{"compound": "monoclinic Hf12O23", "space_group": "#8", "method": "r²SCAN", "r2SCAN electronic dielectric constant": 4.19}
{"compound": "tetragonal BeZnSiO4", "space_group": "#82", "method": "r²SCAN", "r2SCAN electronic dielectric constant": 2.97}
{"compound": "β-silver(I) molybdate", "method": "r²SCAN", "r2SCAN electronic dielectric constant": 4.81}
{"compound": "Cs5AsS4F2", "space_group": "Amm2", "method": "r²SCAN", "r2SCAN electronic dielectric constant": 2.85}
{"compound": "tetragonal CdCa3O4", "space_group": "#139", "method": "r²SCAN", "r2SCAN electronic dielectric constant": 3.99}
{"compound": "orthorhombic TlCl3 (thallium trichloride)", "space_group": "#58", "method": "r²SCAN", "r2SCAN electronic dielectric constant": 4.54}
{"compound": "β-germanium diselenide", "space_group": "#14", "method": "r²SCAN", "r2SCAN electronic dielectric constant": 5.88}
{"compound": "orthorhombic TaCsSe3", "space_group": "#36", "method": "r²SCAN", "r2SCAN electronic dielectric constant": 6.72}